Calculated properties

Calculations on HfCo2NiSi5 (space group P3m1) (+1.6% uniaxial strain along [0001]) with HSE06 yield a calculated electronic band gap of 0.00 eV. With HSE06, we obtain for cubic perovskite BaNbO3 (+1% biaxial strain in the (111) plane) a calculated electronic band gap of 0.00 eV.